Calculated properties

bare TiN(100) versus amorphous SiO2 with 4.1 OH per nm², initial uptake of (1-ethyl-1,4-cyclohexadiene)(ethylbenzene)ruthenium after the inhibitor ethanol (100 Pa; a full layer wherever it stays), precursor at 10 Pa by transition-state theory on optB88-vdW//r2SCAN+rVV10 (no better than guessing on published processes) (remark: r2SCAN+rVV10 missed its lab check on sticking probabilities; first steps on ideal surfaces, not a film's selectivity; one patch of a glass that a learned potential made; the limits are for a further step that takes 1 s or no time; the reference surface relaxed to a lower form; the slab has a lower form; this approach missed its lab check on selectivity; uptake on SiO2 is rough; uptake on TiN(100) may be too low) → lower limit of the base-10 logarithm of the rate of uptake on TiN(100) relative to that on SiO2 at 250 °C -55.4, lower limit of the base-10 logarithm of the rate of uptake on TiN(100) relative to that on SiO2 at 350 °C -47.3, upper limit of lg(R_TiN(100)/R_SiO2) at T = 250 °C -50.9, upper limit of lg(R_TiN(100)/R_SiO2) at T = 350 °C -41.5